Computed values

formula	symmetry	method	remark	ΔH_f [eV/atom]
Ti4NbCN4	I4/mmm, #139	r²SCAN	-	-1.66
AlIn3SbTe3	Immm, #71	r²SCAN	-	-0.28
ScSnGe2	Cmcm, #63	r²SCAN	-	-0.20
ScAl5N6	P31m, #157	r²SCAN+D3(BJ)	-	-1.69
Sr2AgPdNi8	P-6m2, #187	BEEF-vdW	doubtful: it includes the strain energy of another functional's geometry	-0.04
Zr4CN3	P-3m1	LDA	doubtful: it includes the strain energy of another functional's geometry	-1.83
Li3Tl2Br5	C2/m, #12	r²SCAN	-	-1.52
Hf4GeC2Bi	P-6m2	GGA-PBEsol	-	-0.77
Zr2WVC4	R3m, #160	r²SCAN	-	-0.59
Zr3Rh2PdAl3	P-62m, #189	GGA-PBEsol	-	-0.85
HfTa2Ge2	P4/mbm, #127	HSE06	-	-0.53
Co3Sn4	R-3m, #166	r²SCAN+rVV10	-	0.10
BaCaPtAl	R3m	r²SCAN	-	-0.69
Ba3SiCl2	Immm, #71	PET-OMAD-S+D3(BJ) (machine-learned potential)	-	-1.53
Co3OsGa	Cm, #8	GGA-PBEsol	-	0.00
HgZn3Se4	P3m1	HSE06	-	-0.71
Fe7Co	I4/mmm	HSE06	doubtful: it includes the strain energy of another functional's geometry	-0.08
RhIn2	P-62m, #189	PET-OMAD-S (machine-learned potential)	-	-0.28
ordered Sb2AsTe1.5Se0.5	Cm, #8	MACE-MPA-0 (machine-learned potential)	doubtful: it includes the strain energy of another functional's geometry	-0.08
ScAgTiSeS3	C2/m, #12	r²SCAN	-	-1.42
SrGa2O4	Fd-3m, #227	LDA	doubtful: it includes the strain energy of another functional's geometry	-2.36
ScZr4N5	I4/m, #87	OFR2	doubtful: it includes the strain energy of another functional's geometry	-2.05
HfTi2Fe3IrRh2Ga3	Cm, #8	MACE-MPA-0 (machine-learned potential)	-	-0.58
HgPtCl6	C2/m, #12	r²SCAN+D3(BJ)	-	-0.69
IrPd2AgO6	R3	GGA-PBEsol	-	-0.41
La2Y3Bi4Sb	Imm2, #44	vdW-DF-C09	doubtful: it includes the strain energy of another functional's geometry	-1.04
IrAlO4	Cmmm, #65	LDA	doubtful: it includes the strain energy of another functional's geometry	-2.07
CsPS3	Immm, #71	GGA-PBEsol	-	-0.74
MnFe2Co3Ni4	Pmm2	GGA-PBEsol	doubtful	0.00
MgTbNi	Cmcm	PET-OMat-S (machine-learned potential)	-	-0.33
ordered GaTe0.5Se0.25S0.25	Pm, #6	rev-vdW-DF2	-	-0.46
Mn2Pt10AsP	I4/mmm	LDA	-	-0.29